DFT results

Within r2SCAN ΔSCF on r2SCAN+rVV10 geometries, a surface Si atom (bonded to 3 Si, and to N of the adsorbate; 0.3 Å below the adsorbate-free surface's top heavy atom; one of 2 alike) beside reacted Ta(NMe2)5 (split into C6H18N3Ta (on Si) and 2 × C2H6N (on Si)) on clean Si(100)-p(2×2) with buckled dimers (coverage = 0.85/nm2) (remark: its lab check passed, but had no case like this; other products may be lower) is found to have a Si 2p3/2 binding energy (referenced to the vacuum level of the adsorbate-free surface, calibrated to one measured line) of 104.80 eV, a Si 2p3/2 BE shift from the substrate signal of 0.55 eV, a Si 2p3/2 initial-state shift vs. the substrate line of 0.34 eV and a ΔBE_final(Si 2p3/2) vs. substrate peak of 0.21 eV.
A surface Si atom (bonded to 4 Ni and Si, and to Zn of the adsorbate; 0.2 Å above the adsorbate-free surface's top heavy atom; one of 2 alike) beside reacted ZnEt2 (split into C2H5Zn (on Ni and Si) and C2H5 (on Si)) on bare (010) surface of NiSi (space group Pnma, b < a and b < c) (coverage = 0.44/nm2) was studied in RPBE ΔSCF on r2SCAN+rVV10 geometries (remark: its lab check passed, but had no case like this; the thin slab distorts; the surface is metastable, as it has a lower form; other products may be lower), where its binding energy of the Si 2p3/2 photoemission line (zero at the Fermi level, calibrated using one measured line) equals 98.97 eV and its Si 2p3/2 BE shift from the substrate signal equals -0.70 eV.
A surface Si atom (bonded to 4 O, and to O of the adsorbate; 1.5 Å below the adsorbate-free surface's top heavy atom) beside intact adsorbed SiMe3(OMe) on dehydrated amorphous SiO2 surface exposing strained silicon atoms and bearing 1.4 free OH groups per square nanometer (coverage = 0.69/nm2) was studied in HSE06 ΔSCF on r2SCAN+rVV10 geometries (remark: its lab check passed, but had no case like this; one small patch, and a learned potential made the glass; the surface is metastable, as it has a lower form), where its Si 2p3/2 binding energy (referenced to the vacuum level of the adsorbate-free surface, calibrated to one measured line) equals 109.51 eV and its Si 2p3/2 BE shift from the substrate signal equals 0.66 eV.
Within r2SCAN ΔSCF on r2SCAN+rVV10 geometries, a surface Si atom (bonded to 3 Co and 2 Si, and to N of the adsorbate; level with the adsorbate-free surface's top heavy atom) beside reacted SiH(NMe2)3 (split into C6H18N3Si (on Co and Si) and H (on Co)) on bare CoSi2(111), ending in a Si-Co-Si trilayer (coverage 0.91 per nm²) (remark: its lab check passed, but had no case like this; other products may be lower) is found to have a binding energy of the Si 2p3/2 photoemission line (zero at the Fermi level, calibrated using one measured line) of 99.54 eV, a Si 2p3/2 BE shift from the substrate signal of 0.15 eV, a Si 2p3/2 initial-state shift vs. the substrate line of 0.18 eV and a ΔBE_final(Si 2p3/2) vs. substrate peak of -0.03 eV.
Within PBEsol ΔSCF on r2SCAN+rVV10 geometries, a surface Si atom (bonded to 2 Si and 4 Ti, and to C of the adsorbate; level with the adsorbate-free surface's top heavy atom) beside intact adsorbed CF3COOH on clean C54 TiSi2(001) surface (coverage = 0.64/nm2) (remark: its lab check passed, but had no case like this; the thin slab distorts; the surface is metastable, as it has a lower form) is found to have a binding energy of the Si 2p3/2 photoemission line (zero at the Fermi level, calibrated using one measured line) of 99.53 eV and a Si 2p3/2 BE shift from the substrate signal of 0.37 eV.
Within PBEsol ΔSCF on r2SCAN+rVV10 geometries, a Si atom (bonded to 2 Cl, and to 2 Ru of the surface) of intact adsorbed SiCl2 on bare RuAl(110) surface (coverage = 1.00/nm2) (remark: its lab check passed, but had no case like this; at best metastable, as a reacted form is lower) is found to have a binding energy of the Si 2p3/2 photoemission line (zero at the Fermi level, calibrated using one measured line) of 100.14 eV.
Within HSE06 ΔSCF on r2SCAN+rVV10 geometries, a surface Si atom (bonded to 3 N, and to C of the adsorbate; 0.3 Å below the adsorbate-free surface's top heavy atom; one of 2 alike) beside intact adsorbed AlMe3 on bare β-Si3N4(0001) (coverage 0.67 per nm²) (remark: its lab check passed, but had no case like this; the surface is metastable, as it has a lower form; at best metastable, as a reacted form is lower) is found to have a Si 2p3/2 binding energy (referenced to the vacuum level of the adsorbate-free surface, calibrated to one measured line) of 106.75 eV and a Si 2p3/2 BE shift from the substrate signal of -0.06 eV.
Within PBEsol ΔSCF on r2SCAN+rVV10 geometries, a Si atom (in Cl3Si; bonded to 3 Cl, and to Ni of the surface) of reacted SiCl4 (split into Cl3Si (on Al and Ni) and Cl (on Al and Ni)) on bare NiAl(110) surface (coverage = 1.08/nm2) (remark: its lab check passed, but had no case like this; other products may be lower) is found to have a binding energy of the Si 2p3/2 photoemission line (zero at the Fermi level, calibrated using one measured line) of 101.57 eV.